Simulation summary

Formula & Case & Functional & Shortest Ga-H distance [Å] \\
\hline
one Ga atom on free-standing graphene with a six-atom hole (one ring) whose 6 rim atoms each carry one H & at the transition state for passing through & r2SCAN+rVV10 & 2.04 \\